Simulation summary

amorphous In-Zn oxide (In:Zn = 5:1), O atom (bonded to 3 In; to 4 In without the defect; 1.76 Å from the defect) at an O vacancy (charge +2; the missing O was bonded to 3 In; nearest metals In at 1.9 Å, In at 2.1 Å, In at 3.0 Å, In at 3.6 Å and In at 3.7 Å)
functional: LAK on r²SCAN geometries
remark: such values missed their lab check; a learned potential made the glass; includes a lasting rearrangement of the glass
¹⁷O quadrupolar coupling constant C_Q: 5.67 MHz

hydroxylated (0001) slab of hexagonal La2O3 (OH coverage: 10.0 nm⁻²), N atom (in C7H12NOZr; bonded to 2 C and Zr; accepting an H bond from O) of the adsorbed product of the step O-Zr(C5H5)(NMe2)2* + H2O → O-Zr(C5H5)(NMe2)(OH)* + HNMe2 (earlier: ZrCp(NMe2)3 binds at O-H and loses NMe2 as HNMe2), surface concentration Γ = 0.83 nm⁻²
functional: PBEsol ΔSCF on r²SCAN+rVV10 geometries
remark: not checked against measurements; one of several forms of this termination; the surface is metastable, as it has a lower form; the product may have lower forms; a little less sure, as it converged slowly
core-electron binding-energy shift, N 1s, relative to N bonded to 2 C and Zr in ZrCp(NMe2)3 gas, averaged over 3 such sites: -1.92 eV

sublimation 1/4 Cu4(C6H6F9O3P)4(O2CCF3)4(s) → CuC8F12H6O5P(g) (C6H6F9O3P has SMILES FC(F)(F)COP(OCC(F)(F)F)OCC(F)(F)F), crystalline molecular solid, C2/c, 2 formula units per primitive unit cell, crystallographic disorder removed in the model
functional: rev-vdW-DF2
remark: this method missed its lab check on differences between like compounds; this functional's sublimation energies depend on the pseudopotentials
sublimation energy at 0 K without ZPE: 156.5 kJ mol⁻¹
approximate solid-to-gas enthalpy change at 298 K (static energy change − 2RT): 151.5 kJ mol⁻¹

bare wurtzite ZnO(10-10) surface, Cl atom (in BCl2; bonded to B, and to Zn of the surface) of reacted BCl3 (split into BCl2 (on O and Zn) and Cl (on Zn)), surface concentration Γ = 0.75 nm⁻²
functional: HSE06 ΔSCF on r²SCAN+rVV10 geometries
remark: its lab check passed, but had no case like this; other products may be lower
Cl 2p3/2 binding energy (referenced to the vacuum level of the adsorbate-free surface, calibrated to one measured line): 206.07 eV

pristine Cu2O(111), surface O atom (bonded to 3 Cu, and to Al of the adsorbate; 0.4 Å below the adsorbate-free surface's top heavy atom) beside reacted AlEt3 (split into C4H10Al (on Cu and O) and C2H5O (with O from the slab, with no bond to the surface)), surface concentration Γ = 0.81 nm⁻²
functional: r²SCAN ΔSCF on r²SCAN+rVV10 geometries
remark: its lab check passed, but had no case like this; another termination may be more stable; the surface is metastable, as it has a lower form; other products may be lower
O 1s binding energy (referenced to the vacuum level of the adsorbate-free surface, calibrated to one measured line): 536.15 eV
O 1s CLS relative to the substrate component: 0.42 eV
initial-state contribution to the O 1s core-level shift relative to the substrate peak: -0.01 eV
O 1s final-state shift vs. the substrate line: 0.43 eV

near-interfacial silicon vacancy in a SiO2/Si0.5Ge0.5 heterostructure ((001) orientation, Si0.5Ge0.5 strained in plane to match silicon), 0.9 Å into the Si0.5Ge0.5 from interface 1, at a site bonded to 1 Ge + 2 O + 1 Si, Fermi level at the VBM of Si0.5Ge0.5, against Si
functional: DFT-HSE06
remark: one site in one model; the defect moves or rebonds away from this site; not converged with the cell's size; not checked against measurements
ΔEf, charge state 0: 0.79 eV

3C-SiC (F-43m), Si-site Ni (Ni_Si), 3C polytype, charge 0, spin 1, about Cs symmetry, nucleus: C with 4 Si at 1.88 to 1.89 Å, 4.76 Å from the atom with the most spin, mean of 2 alike
functional: DFT-HSE06
A(¹³C) principal value (smallest in magnitude): 3.86 MHz
intermediate-magnitude principal value of the ¹³C hyperfine tensor: 3.89 MHz
¹³C hyperfine principal value Azz (largest in magnitude): 6.97 MHz
core-polarization correction to the ¹³C Fermi-contact hyperfine coupling: -0.91 MHz

gas-phase dissociative electron attachment e⁻ + CrO2H(NMe2) → Cr(O)H(NMe2)⁻ + O
functional: ωB97M-V//ωB97X-D3(BJ)
remark: not checked against measurements; unsure, as CCSD(T) disagrees; the double hybrid and the other functionals disagree
thermodynamic threshold (T = 0 K): 3.20 eV

SiH3CH3 adsorbed on Si-terminated Mo3Si(110) precovered with 11.1 C per nm², periodic surface cell of 1.35 square nanometres
functional: RPBE//rev-vdW-DF2
remark: the same calculation in rev-vdW-DF2 missed its lab check on clean surfaces; the surface itself rearranges; the layer rearranges into a lower form than its reference; an adsorbed state may be short-lived; it may split as it lands; the layer has a lower arrangement that the search missed; may include a further rebuilding of the surface; it binds differently on the clean surface
weakening of adsorption relative to the clean surface (positive if weaker): 0.90 eV

Ti2CN (I41/amd), Li interstitial defect (Li_i), alloy with an ordered atomic arrangement
functional: optB86b-vdW on r²SCAN geometries
remark: not checked against measurements
Li defect formation energy (reference: elemental bulk Li): 3.97 eV

orthorhombic Ta2Bi2SrO9 (Cmc21), Sr-site Hf (Hf_Sr)
functional: DFT-r2SCAN
Bader charge on Hf for defect charge state q = +2: 2.73 e

gallium zinc oxide (amorphous, 1 Ga per 2 Zn), O atom (of a hydroxyl; neighbours Zn at 1.97 Å (which has 4 O), Zn at 2.01 Å (5 O), Zn at 2.05 Å (4 O); H at 0.980 Å; 0.98 Å from the defect) at interstitial H (charge +1; as a hydroxyl; nearest metals Zn at 2.3 Å, Zn at 2.4 Å, Ga at 2.5 Å, Zn at 2.5 Å and Zn at 2.6 Å), 1 eV broadening, energies calibrated against the measured ZnO peak
functional: LAK with a full core hole on r²SCAN geometries
remark: such values missed their lab check; a learned potential made the glass
X-ray absorption onset E_onset at the O K edge (0.25 Mb criterion): 534.29 eV
intensity-weighted mean energy of the O K-edge absorption (528–548 eV): 539.50 eV
E_peak (O K-edge XAS, peak 1 of 2): 536.8 eV
O K-edge XAS peak position (peak 2 of 2): 544.0 eV

interstitial H in amorphous Sn-Zn oxide (Sn:Zn = 2:1), charge -1, as a hydroxyl whose O is bonded to Sn at 2.05 Å, Sn at 2.13 Å, with the next O 1.64 Å from H
functional: DFT-r2SCAN
remark: a learned potential made the glass; this method's wavenumbers just missed their lab check
harmonic O-H stretching frequency: 2999 1/cm
O–H bond distance: 1.000 Å
Bader charge on H: 0.66 e

gaseous NbF5(NHMe2), name: (dimethylamine)pentafluoroniobium
functional: PBE0-D3(BJ)//ωB97X-D3(BJ)
remark: not checked against measurements; an electronic state is unsure
VEA: 0.60 eV

alpha-Al2O3 (R-3c), C on O's site next to interstitial H, net spin 0 μB at charge +3 and 1 μB at charge +2, in a metastable form at charge +2
functional: HISS
remark: it has rearranged away from the named sites; one charge is never the lowest (negative U); the carrier changes its orbital on the way; one vibration describes it poorly; from an extrapolated curve; such barriers missed their lab check, and real ones can be far lower
classical barrier to electron trapping by the defect in charge state +3, from configuration-coordinate curves: 0.17 eV

4 Nb atoms clustered on an α-cristobalite SiO2(101) surface having 4.9 single surface hydroxyls (one OH per Si) per nm², lowest-lying isomer found, unreacted with the support
functional: HSE06+D3(BJ)//r²SCAN+rVV10
remark: the same calculation in r2SCAN+rVV10 missed its lab check; may include a change of the surface itself; rests on an intact structure that is metastable against reacting with the surface; a lower structure may have been missed
binding energy per atom relative to isolated adatoms (positive = bound): 2.40 eV
binding energy per atom relative to free atoms (positive = bound): 3.46 eV
dissociation energy into adsorbed 2-atom and 2-atom clusters: 3.65 eV

bare Ta(110), Cl atom (bonded to 4 Ta of the surface) of reacted WCl5 (split into ClW (on Ta) and 4 × Cl (on Ta)), coverage 0.81 per nm²
functional: PBEsol ΔSCF on r²SCAN+rVV10 geometries
remark: not checked against measurements; other products may be lower
Cl 2p3/2 binding energy shift relative to Cl bonded to H in gas-phase HCl (work function of the adsorbate-free surface added): -2.58 eV

adsorbed CO on the Al/Ru-terminated (110) surface of RuAl, periodic surface cell of 1.01 square nanometres
functional: RPBE//rev-vdW-DF2
remark: not checked against measurements
average E_ads at 11.8 adsorbates/nm², negative for exothermic adsorption: -1.23 eV
average E_ads at 12.8 adsorbates/nm², negative for exothermic adsorption: -1.05 eV

wurtzite AlN (P63mc), Al-site Ge adjacent to N-site O (Ge_Al–O_N), charge -1, spin 1/2, about C1 symmetry, nucleus: Al with 4 N at 1.87 to 1.90 Å, 5.04 Å from the atom with the most spin
functional: DD-PBE0 on HSE06 geometries
remark: this charge is never the stable one
²⁷Al quadrupolar coupling constant: 2.67 MHz
net unpaired spin inside the atomic Voronoi polyhedron: 0.006 electrons

β-Ga2O3, Ga-site Zn adjacent to a Li interstitial defect (Zn_Ga–Li_i), charge +2, spin 1, on the Ga site with 4 O at a mean 1.84 Å, about Cs symmetry
functional: DD-PBE0 on HSE06 geometries
sum of Ga atomic spin populations: -0.04 electrons
sum of Li atomic spin populations: 0.01 electrons
sum of O atomic spin populations: 2.04 electrons
sum of Zn atomic spin populations: 0.00 electrons

amorphous In-Ga-Zn oxide (In:Ga:Zn = 5:1:3), O atom (neighbours Zn at 1.91 Å (which has 4 O), In at 2.00 Å (4 O), In at 2.02 Å (5 O)), defect-free, quenched sample 5, 1 eV broadening, energy scale calibrated to ZnO's measured peak
functional: LAK with a full core hole on r²SCAN geometries
remark: such values missed their lab check; a learned potential made the glass
X-ray absorption onset E_onset at the O K edge (0.25 Mb criterion): 531.44 eV
intensity-weighted mean energy of the O K-edge absorption (528–548 eV): 538.44 eV
E_peak (O K-edge XAS, peak 1 of 4): 533.2 eV
O K-edge XAS peak position (peak 2 of 4): 535.5 eV
O K-edge XAS peak energy E_peak (3rd of 4): 537.0 eV
O K-edge XANES peak energy (peak 4 of 4): 546.1 eV

additional antimony atom in the amorphous Al2O3 matrix, charge q = +1, average of all cells
functional: DFT-r2SCAN
remark: a learned potential made the glass
strain energy of the glass at the transition state of migration: 5.52 eV

CaF2 (Fm-3m), vacancy-mediated Cd diffusion on the Ca sublattice, path: the lowest for long-range travel, charge -2
functional: DFT-HSE06
remark: a rival form or path lies close; not checked against measurements
lowest principal value of the migration dipole tensor, P_saddle − ⟨P_ground⟩ with the ground state averaged over its orientations (positive when it dilates the lattice): -1.5 eV
middle eigenvalue of ΔP = P_saddle − ⟨P_ground state⟩, with ⟨ ⟩ the average over orientations (positive for lattice expansion): 7.8 eV
largest principal value of the saddle-point elastic dipole tensor relative to the orientationally averaged ground-state dipole tensor (positive for lattice expansion): 12.5 eV

cubic Y2O3 (Ia-3), N on O's site next to a vacancy of Y, charge 0, spin 1, on the Y site with 6 O at a mean 2.28 Å, about C1 symmetry, nucleus: O with 1 N at 1.26 Å and 2 Y at 2.61 to 2.63 Å, 1.26 Å from the atom with the most spin
functional: DD-PBE0 on HSE06 geometries
isotropic hyperfine interaction with the oxygen-17 nucleus: -27.7 MHz
¹⁷O anisotropic hfi parameter (A∥ − a)/2: 24.7 MHz
¹⁷O NQCC: -8.16 MHz
net unpaired spin inside the atomic Voronoi polyhedron: 0.544 electrons

reactant complex of the gas-phase protolysis Ir(acac)3 + CH3OH → Ir(CH3O)(acac)2 + Hacac, singlet; Hacac: acetylacetone (enol), acac: acetylacetonate
functional: ωB97X-D3(BJ)
hydrogen–oxygen distance for the bond that the reaction forms: 1.93 Å
H-O Mayer bond order (bond formed by the reaction): 0.03

indium gallium oxide (amorphous, 1 In per 2 Ga), In atom (bonded to 6 O; to 5 O without the defect; 3.51 Å from the defect) at an O vacancy (charge +2; the missing O was bonded to 1 In and 3 Ga; nearest metals Ga at 1.8 Å, Ga at 2.3 Å, In at 2.8 Å, Ga at 3.2 Å and Ga at 3.5 Å)
functional: LAK on r²SCAN geometries
remark: such values missed their lab check, which had only other elements; a learned potential made the glass
¹¹⁵In quadrupolar coupling constant C_Q: -351 MHz

dissociation of adsorbed SiI3 into adsorbed SiI2 and I on Mo/Si-terminated tetragonal MoSi2(110)
functional: rev-vdW-DF2
remark: not checked against measurements
ΔE of reaction with adsorbates at infinite separation: -0.27 eV

indium zinc oxide (amorphous, 2 In per 1 Zn), O atom (bonded to 3 In; 3.14 Å from the defect) at interstitial H (charge +1; as a hydroxyl; nearest metals Zn at 2.3 Å, Zn at 2.4 Å, In at 2.7 Å, Zn at 2.9 Å and In at 2.9 Å)
functional: LAK on r²SCAN geometries
remark: such values missed their lab check; a learned potential made the glass
¹⁷O quadrupolar coupling constant C_Q: 4.20 MHz

oxygen vacancy with incorporated sulfur near the interface between amorphous Al2O3 and the amorphous InGa3Zn2O8 beneath it, 0.3 Å deep in a-InGa3Zn2O8, measured from interface 1
functional: HISS
remark: one site in one model; the passivant doesn't stay bonded at the defect; includes a wider rearrangement of the stack; an unsure charge correction; its depth differs with its charge; the same calculation in HSE06 missed its lab check
+6/0 CTL referenced to the VBM of amorphous InGa3Zn2O8: 2.58 eV

aqueous conversion of [Fe(C6H6O7)(H2O)3] (octahedral, quintet, ligand bound by 1 alcohol OH and 2 carboxyl O, protonated at carboxyl O and coordinated alcohol O) to [Fe(C6H6O7)(H2O)2] (trigonal bipyramidal, quintet, ligand bound by 1 alcohol OH and 2 carboxyl O, protonated at carboxyl O and coordinated alcohol O), balanced by liquid water; ligand, in any protonation state: citrate
functional: ωB97M-V/SMD//B3LYP-D4 with no outer waters
remark: not checked against measurements
change in standard Gibbs free energy at 25 °C: 16.7 kJ mol⁻¹

a single Ti adatom on Pt(111) under 3% of biaxial compression
functional: transition-state theory on PBEsol with r²SCAN+rVV10's prefactor
remark: not checked against measurements
k_hop per path along the easiest direction (T = 25 °C): 2.1e+09 s⁻¹
k_hop per path along the easiest direction (T = 100 °C): 9.6e+09 s⁻¹
k_hop per path along the easiest direction (T = 250 °C): 5.5e+10 s⁻¹
k_hop per path along the easiest direction (T = 400 °C): 1.4e+11 s⁻¹

bixbyite In2O3 (Ia-3), N on O's site next to interstitial H, net spin 1 μB at charge +1 and 0 μB at charge 0, in a metastable form at charge +1
functional: DFT-r2SCAN
remark: one charge is never the lowest (negative U); from an extrapolated curve; such values missed their lab check
relaxation energy in charge state +1, from the equilibrium geometry of charge state 0: 0.52 eV
S (q = +1, from the q = 0 geometry): 14